DFT results

Compound	Space group	Theory	Result
K3Na2AlF9	P-3m1	DFT-r2SCAN	ε″ (interband, 3 eV) 0.01; ε″ (interband, 5 eV) 0.00
Mg3Ag4Ga2	C2/m	DFT-r2SCAN	ε″ (interband, 0.5 eV) 61; ε″ (interband, 0.75 eV) 54; ε″ (interband, 1 eV) 45; ε″ (interband, 1.25 eV) 35; ε″ (interband, 1.5 eV) 35; ε″ (interband, 2 eV) 27
K4NaU3O12	Im-3m	DFT-r2SCAN	ε″ (interband, 3 eV) 1.7; ε″ (interband, 5 eV) 2.0
epsilon-Fe3C	-	DFT-r2SCAN	ε″ (interband, 3 eV) 14; ε″ (interband, 5 eV) 8.9
Ca2NiIr2	Immm	DFT-r2SCAN	ε″ (interband, 3 eV) 11; ε″ (interband, 5 eV) 7.3
SrCu2Ga3	P6/mmm	DFT-r2SCAN	ε″ (interband, 3 eV) 9.8; ε″ (interband, 5 eV) 6.8
Ta2AlB	P63/mmc	DFT-r2SCAN	ε″ (interband, 0.5 eV) 24; ε″ (interband, 0.75 eV) 21; ε″ (interband, 1 eV) 24; ε″ (interband, 1.25 eV) 26; ε″ (interband, 1.5 eV) 21; ε″ (interband, 2 eV) 15
Sr2IrSbN	P4/mmm	r2SCAN+rVV10	ε″ (interband, 3 eV) 8.1; ε″ (interband, 5 eV) 5.6